Calculated properties

diffusion of the Ni vacancy along the Σ5 (310)[001] symmetric tilt grain boundary in fluorite NiSi2 by RPBE (remark: not checked against measurements) → energy of the defect at the boundary minus that of the same defect in bulk NiSi₂ -0.85 eV